Computed values

Compound & Method & Remark & VBM offset [eV] & Offset between the conduction band minima [eV] \\
\hline
cation-first AlSb/GaSb interface with GaSb under −2% strain & VASP (LAK) & positive if it keeps its carrier in the second material & 0.459 & 0.118 \\